{"formula": "a-InGaZnO₄ cooled at a rate of 270 × 10¹² K/s", "case": "O atom (neighbours Ga at 1.89 Å (which has 4 O), In at 2.08 Å (3 O), In at 2.17 Å (5 O); 3.21 Å from the defect) at an O vacancy holding one H (charge 0; as H on metal; the missing O was bonded to 2 In, 1 Ga and 1 Zn; nearest metals Ga at 1.8 Å, Zn at 2.0 Å, In at 2.3 Å, In at 3.6 Å and In at 3.7 Å)", "xc": "r²SCAN", "remark": "a learned potential made the glass; this form is never the stable one in HSE06", "site-projected s spin magnetisation (PAW sphere) [electrons]": 0.008, "p contribution to the atom's net spin in its projector augmented-wave (PAW) sphere [electrons]": 0.063}